## AuCaSb [P6$_3$mc], (11$\bar{2}$0) surface plane, t$_{film}$ = 7.0 Å
rVV10 results
conduction band minimum below the vacuum level: 4.00 eV

## low cristobalite (O$_2$Si), (101) surface plane, t$_{film}$ = 4.1 Å
HSE06 results
remark: doubtful
conduction band minimum below the vacuum level: 2.17 eV
expt.: O2Si (phase not stated): electron affinity = 0.9 eV

## HgS$_2$Zr [R$\bar{3}$m], (11$\bar{2}$0) surface plane, t$_{film}$ = 7.2 Å
BLYP results
conduction band minimum below the vacuum level: 3.81 eV

## ScInSe2 [R-3m], (11-20) surface, 3.9 Å film
PBEsol results
conduction band minimum below the vacuum level: 3.71 eV

## Ga$_4$GeSb$_2$Te [I$\bar{4}$2m], (100) surface plane, t$_{film}$ = 15.1 Å
LDA results
conduction band minimum below the vacuum level: 4.06 eV

## Ba$_2$OP$_2$Sr$_2$ [I4/mmm], (100) surface plane, t$_{film}$ = 4.8 Å
r²SCAN+D4 results
conduction band minimum below the vacuum level: 1.35 eV

## Bi$_2$F$_{12}$Mg [P$\bar{1}$], freestanding sheet, layer count 1
LDA results
conduction band minimum below the vacuum level: 7.72 eV

## AlCu$_2$InTe$_4$ [I$\bar{4}$], (100) surface plane, t$_{film}$ = 12.2 Å
r2SCAN results
conduction band minimum below the vacuum level: 3.67 eV

## trigonal F$_6$Li$_2$Zr, (10$\bar{1}$0) surface plane, t$_{film}$ = 12.9 Å
HISS results
conduction band minimum below the vacuum level: 1.16 eV

## Pb$_3$Se$_4$Sn, (110)-oriented slab, ~12 Å slab cut parallel to {100} of the cubic parent structure, with Zn occupying the outermost Sn sites
HISS results
conduction band minimum below the vacuum level: 3.37 eV

## HfO$_3$Pb [R$\bar{3}$], (11$\bar{2}$0) surface plane, t$_{film}$ = 11.0 Å
BLYP results
conduction band minimum below the vacuum level: 2.28 eV

## Na2AgCl3 [I4/mmm], (100) surface, 7.8 Å film
TASK results
conduction band minimum below the vacuum level: 1.12 eV

## Hf2SnS5Se, neutral Hf vacancy (next to 6 S) in a sheet, 27-atom cell
r2SCAN results
remark: doubtful
conduction band minimum below the vacuum level: 5.14 eV

## trigonal Cl$_6$InNa$_3$, (0001) surface plane, t$_{film}$ = 18.5 Å
r²SCAN+D4 results
conduction band minimum below the vacuum level: 4.46 eV

## AgAsO$_3$ [R$\bar{3}$], (10$\bar{1}$1) surface plane, t$_{film}$ = 12.4 Å
r2SCAN results
conduction band minimum below the vacuum level: 5.33 eV

## Bi5SbS2Te7 [Cm], sheet, 2 layers
r²SCAN+rVV10 results
conduction band minimum below the vacuum level: 4.53 eV

## Be$_4$CdTe$_5$ [I$\bar{4}$m2], (100) surface plane, t$_{film}$ = 4.1 Å
PBEsol results
conduction band minimum below the vacuum level: 3.03 eV

## ordered GaP$_{0.5}$As$_{0.5}$ [R$\bar{3}$m], (11$\bar{2}$0) surface plane, t$_{film}$ = 9.8 Å
r²SCAN+rVV10 results
conduction band minimum below the vacuum level: 4.23 eV

## CrF$_6$InSc [C2], (100) surface plane, t$_{film}$ = 5.8 Å
r2SCAN results
conduction band minimum below the vacuum level: 2.50 eV

## OSbYZn [P4/nmm], (100) surface plane, t$_{film}$ = 8.1 Å
r2SCAN results
conduction band minimum below the vacuum level: 2.48 eV

## ordered Zr$_{0.5}$Ti$_{0.5}$I$_2$, freestanding sheet
PBEsol results
conduction band minimum below the vacuum level: 3.82 eV

## Al$_2$As$_4$In$_3$P [Imm2], (100) surface plane, t$_{film}$ = 4.1 Å
r²SCAN+D3(BJ) results
conduction band minimum below the vacuum level: 3.54 eV

## GeS$_4$Se$_6$Sn$_4$ [Cm], freestanding sheet, layer count 1
HSE06+D3(BJ) results
conduction band minimum below the vacuum level: 5.24 eV

## Al$_2$Mg$_2$S$_3$Te$_2$ [P$\bar{3}$m1], freestanding sheet, 2 monolayers
SCAN+rVV10 results
conduction band minimum below the vacuum level: 2.90 eV